Simulation summary

At the PET-OMAD-S (machine-learned potential) level, NbMo2 (space group P-3m1) (+2.4% biaxial strain in the (0001) plane) shows a lowest q = 0 optical phonon frequency ν_opt (minus sign if imaginary) of 174.8 cm-1.

At the rigid-ion Morse (force field) level, Mg2GeO4 (space group No. 164) shows a lowest q = 0 optical phonon frequency ν_opt (minus sign if imaginary) of 47.70 cm-1.

At the r2SCAN meta-GGA level, SiGe (space group Pmm2) (+3% biaxial strain in the (001) plane, other dimensions held) shows a lowest q = 0 optical phonon frequency ν_opt (minus sign if imaginary) of 79.86 cm-1.

According to GFN1-xTB (tight binding), GeSi7 (space group Cmm2) has a lowest q = 0 optical phonon frequency ν_opt (minus sign if imaginary) of 86.84 cm-1.

According to DFT (PBE), LaCu2InO4 (space group No. 12) (-2% biaxial strain in the (001) plane) has a lowest q = 0 optical phonon frequency ν_opt (minus sign if imaginary) of 70.07 cm-1.

At the DFT (PBEsol) level, ordered Ge0.75Si0.25 (space group No. 115) (-2% biaxial strain in the (100) plane) shows a lowest q = 0 optical phonon frequency ν_opt (minus sign if imaginary) of 73.03 cm-1.

According to MACE-MPA-0 (machine-learned potential), pyrochlore La2Ti2O7 (+2% biaxial strain in the (001) plane, other dimensions held) has a lowest q = 0 optical phonon frequency ν_opt (minus sign if imaginary) of -218.0 cm-1.

According to PET-OMAD-S (machine-learned potential), LuGaO3 (space group P63/mmc) has a lowest q = 0 optical phonon frequency ν_opt (minus sign if imaginary) of 66.25 cm-1.